DFT results

| Crystal | Symmetry | Case | Method | Remark | Result |
|---|---|---|---|---|---|
| MoCrC2Te2 | #10 | - | PET-OMat-S (machine-learned potential) | - | lowest optical phonon at the zone centre (negative if imaginary) -387.1 cm⁻¹ |
| Fe2IrPt3Ni2 | #47 | - | PET-OMat-S (machine-learned potential) | - | lowest optical phonon at the zone centre (negative if imaginary) 79.93 cm⁻¹ |
| Gd2MnAlO6 | #148 | - | PET-OMat-S (machine-learned potential) | - | lowest optical phonon at the zone centre (negative if imaginary) -580.4 cm⁻¹ |
| InBN2 | #156 | - | GGA-PBEsol | - | lowest optical phonon at the zone centre (negative if imaginary) 179.9 cm⁻¹ |
| LaNbO4 | #115 | with the lattice vectors of YNbO4 | SevenNet-0 (machine-learned potential) | doubtful | lowest optical phonon at the zone centre (negative if imaginary) -75.35 cm⁻¹ |
| TiS2 | #164 | ε_biax = -3% in the (0001) plane | LDA | - | lowest optical phonon at the zone centre (negative if imaginary) 209.1 cm⁻¹ |
| ordered Ta0.5Nb0.5C | #166 | ε_biax = +1.5% in the (0001) plane | PET-MAD-S 1.6 (machine-learned potential) | - | lowest optical phonon at the zone centre (negative if imaginary) 80.38 cm⁻¹ |
| Ruddlesden-Popper Ba2PbO4 | #139 | +5.4% shear deformation between [001] and [110] | PET-OMAD-S (machine-learned potential) | - | lowest optical phonon at the zone centre (negative if imaginary) 60.35 cm⁻¹ |
| AuNiZn2 | Fm-3m | - | GGA-PBEsol | - | lowest optical phonon at the zone centre (negative if imaginary) 115.2 cm⁻¹ |
| K8GaNbO8 | #12 | - | SevenNet-l3i5 (machine-learned potential) | - | lowest optical phonon at the zone centre (negative if imaginary) -180.0 cm⁻¹ |
| InAsNi2O6 | #146 | - | CHGNet 0.3.0 (machine-learned potential) | - | lowest optical phonon at the zone centre (negative if imaginary) 107.1 cm⁻¹ |
| Ta2Br | C2/m | - | SevenNet-l3i5 (machine-learned potential) | - | lowest optical phonon at the zone centre (negative if imaginary) 41.78 cm⁻¹ |
| Sr2CP2Cl2 | #12 | -3% (001) biaxial strain, out-of-plane dimension fixed | GGA-PBE | - | lowest optical phonon at the zone centre (negative if imaginary) 46.82 cm⁻¹ |
| ordered Ga0.5In0.5As | #156 | with the lattice vectors of GaInP2 | LDA | - | lowest optical phonon at the zone centre (negative if imaginary) 14.68 cm⁻¹ |
| CoIn2 | I4/mmm | - | SevenNet-0 (machine-learned potential) | - | lowest optical phonon at the zone centre (negative if imaginary) 54.66 cm⁻¹ |
| Ge5Si | #164 | ε_biax = -3% in the (0001) plane | GFN1-xTB (tight binding) | - | lowest optical phonon at the zone centre (negative if imaginary) 24.86 cm⁻¹ |
| BaNa2S2 | #164 | - | GGA-PBEsol | - | lowest optical phonon at the zone centre (negative if imaginary) 103.0 cm⁻¹; mean electronic relative permittivity 4.175; long-wavelength refractive index (mean over directions) 2.043; birefringence (extraordinary less ordinary index) -0.057 |
| CrCoB2 | Pmn21 | - | SevenNet-l3i5 (machine-learned potential) | - | lowest optical phonon at the zone centre (negative if imaginary) 155.0 cm⁻¹ |
| GeBi2Te4 | #166 | ε_biax = -1% in the (0001) plane | GFN1-xTB (tight binding) | - | lowest optical phonon at the zone centre (negative if imaginary) -146.8 cm⁻¹ |
| ordered Si0.5Ge0.5 | #51 | -0.8% uniaxial strain parallel to [001] | GGA-PBE | - | lowest optical phonon at the zone centre (negative if imaginary) 98.20 cm⁻¹ |
| CuCd | Pm-3m | +1.5% biaxial strain in the (001) plane, other dimensions held | r²SCAN | - | lowest optical phonon at the zone centre (negative if imaginary) 149.7 cm⁻¹ |
| ordered HgSe0.8Te0.2 | #119 | +2% uniaxial strain parallel to [001] | GGA-PBEsol | - | lowest optical phonon at the zone centre (negative if imaginary) 15.18 cm⁻¹ |
| ordered RuGe0.5Si0.5 | #4 | +1.5% (001) biaxial strain, out-of-plane dimension fixed | GGA-PBEsol | - | lowest optical phonon at the zone centre (negative if imaginary) 131.2 cm⁻¹ |
| AlSb | #59 | ε_biax = +0.8% in the (100) plane | GGA-PBEsol | - | lowest optical phonon at the zone centre (negative if imaginary) 17.68 cm⁻¹ |